{"compound": "hydroxylated β-Ga2O3(010) surface with 5.8 terminal and 5.8 bridging OH groups per nm²", "system": "Al atom (in AlCl2; bonded to 2 Cl, and to 3 O of the surface) of the adsorbed product of the step O-H* + AlCl3 → O-AlCl2* + HCl, adsorbate coverage of 0.73 per nm²", "method": "r2SCAN+rVV10", "remark": "the product may have lower forms", "d_min(Al–Cl) [Å]": 2.20, "largest bond length d(Al–Cl) [Å]": 2.30, "distance from Al to the nearest surface O atom [Å]": 1.82, "d_max(Al–O) to the surface [Å]": 1.86, "Δz above the uppermost heavy atom of the adsorbate-free surface [Å]": 0.0}